Calculated properties

Compound  Symmetry  Case  Theory  Remark  Result
a free-standing (100) film of 6 cation layers cut from polar orthorhombic (Pca21) ZrO2  -  polar axis c, at -3% biaxial strain, bare  one-shot HSE06 on r2SCAN+rVV10 orbitals and geometries  not checked against measurements  surface energy (mean of both faces, relative to the equally strained crystal) 1.42 J m⁻²; E − E<sub>bulk</sub>(monoclinic P21/c, unstrained) 497.3 meV per cation; excess energy of the equally strained parent bulk over the zero-strain bulk monoclinic polymorph (P21/c) 140.7 meV per cation
freestanding (-111)-oriented monoclinic Hf<sub>0.5</sub>Zr<sub>0.5</sub>O<sub>2</sub> (P21/c) thin film with a thickness of 3 cation layers  -  ordered in alternate Hf and Zr planes, lattice relaxed in the film plane, areas from the initial cut, zero adsorbate coverage  LDA on r2SCAN+rVV10 geometries  not checked against measurements  surface energy (mean of both faces) 1.24 J m⁻²; E<sub>rel</sub> (reference: bulk monoclinic P21/c) 568.3 meV per cation; vacuum-level difference ΔE<sub>vac</sub> between the two sides (absolute value) 0.00 eV
free-standing slab model of the (100) surface of polar orthorhombic Pmn2_1 HfO<sub>2</sub> containing 12 cation layers  -  orientation given in the axes of a 3.4 × 5.1 × 3.8 Å cell, both faces clean  r2SCAN+rVV10  not checked against measurements  surface energy (mean of both faces) 2.21 J m⁻²; E<sub>rel</sub> (reference: bulk monoclinic P21/c) 556.3 meV per cation; parent bulk phase energy with the monoclinic (P21/c) bulk set to zero 109.9 meV per cation; vacuum-level difference ΔE<sub>vac</sub> between the two sides (absolute value) 0.01 eV
anatase TiO<sub>2</sub> (101) (bulk I41/amd, free-standing slab, 4 cation layers)  -  2×1 surface unit cell, area 39 Å², HF adsorbed on both sides, 2 on each  r2SCAN+rVV10  not checked against measurements  surface energy (mean of both faces, relative to the crystal and free HF at 0 K) -0.36 J m⁻²; average adsorption energy E<sub>ads</sub> per HF molecule, referenced to the clean slab (negative if favourable) -1.453 eV
CuAl(310) surface  C2/m  outer planes as cut: Cu/Cu/Al/Cu at depths of 0.0/0.3/0.5/0.8 Å, axes: 12.1 × 4.1 × 6.9 Å  RPBE//rev-vdW-DF2  not checked against measurements  surface energy (at mid-range chemical potentials) 1.44 J m⁻²
NiSi(201) surface  Pnma  outer planes as cut: Ni/Si/Si/Ni at depths of 0.0/0.4/0.6/1.0 Å, axes: 5.2 × 3.4 × 5.6 Å  r2SCAN+rVV10//rev-vdW-DF2  not checked against measurements  surface energy 2.52 J m⁻²
IrAl(210) surface  Pm-3m  outer planes as cut: Al/Ir/Al/Ir at depths of 0.0/0.7/1.3/2.0 Å  RPBE//rev-vdW-DF2  not checked against measurements  surface energy (at mid-range chemical potentials) 1.79 J m⁻²
(-201)-oriented freestanding β-Ga<sub>2</sub>O<sub>3</sub> (C2/m) film 6 cation layers thick  -  hkl for a 12.2 × 3.0 × 5.8 Å cell, 2×1 in-plane cell, +2 NH<sub>3</sub> per face per 45 Å²  r2SCAN+rVV10  not checked against measurements  surface energy (mean of both faces, relative to the crystal and free NH3 at 0 K) 0.35 J m⁻²; energy relative to the bulk β (C2/m) phase and free NH3 at 0 K 80.8 meV per cation; average adsorption energy E<sub>ads</sub> per NH<sub>3</sub> molecule, referenced to the clean slab (negative if favourable) -1.322 eV